First-principles data

r²SCAN gives Li2AgHgF6 (P1, #1) a volume of 12.7 Å³ per atom.

r2SCAN+rVV10 gives Hg2OCl (C2/c, #15) an energy of formation of -0.55 eV per atom.